| Compound | Space group | Case | Functional | Result |
|---|---|---|---|---|
| ThHf$_{4}$N$_{6}$ | Cmcm, orthorhombic | - | r2SCAN+rVV10, for the best-conducting or the mean polarisation | energy of the lowest plasmon for the best-conducting or the mean polarisation 2.03 eV |
| Sc$_{12}$Co$_{5}$Al | Immm, orthorhombic | - | GGA-PBEsol | bulk modulus 85 GPa |
| Heusler Co$_{2}$MnGe | - | (111) surface plane | r²SCAN | surface energy 2.38 J/m2 |
| MgCd2ZnTe4 | I-4 | - | an optimally tuned hybrid (PBE-based) | tuned share of exact exchange at short range 36.5 %; spread of the Wannier function that it's tuned on 3.46 Å² |